Simulation summary

Q: What does hybrid DFT (HSE06) give for ordered Hg2NI0.75Cl0.25 in P-3m1, #164?
A: The formation energy is 0.19 eV/atom.

Task: estimate the hybrid DFT (HSE06) result for Ca4MgO6Sr in C2/m, #12.
Answer: formation energy -2.88 eV/atom

Q: What does hybrid DFT (HSE06) give for AcNaTe2 in R-3m, #166?
A: The formation energy is -1.62 eV/atom.

Q: What does hybrid DFT (HSE06) give for ordered TiNiGe0.5Si0.5 in Pmc2_1, #26 (remark: doubtful: it includes the strain energy of another functional's geometry)?
A: The formation energy is -0.81 eV/atom.